Computed values

- SiO2(101) (α-cristobalite) with a surface hydroxyl density of 4.9 nm⁻² in the form of single silanols, etch step (*CH2)2(*O)SiF + H(g) → (*CH2)(*O)SiF• + *CH3 (H• breaking the Si-C back bond, from the C side; CH2 in place of two of the site's O neighbours), 1.63 nm² cell: HSE06-D3(BJ)//r2SCAN+rVV10 (remark: not checked against measurements) reactant adsorption energy before reaction (negative means binding) -0.03 eV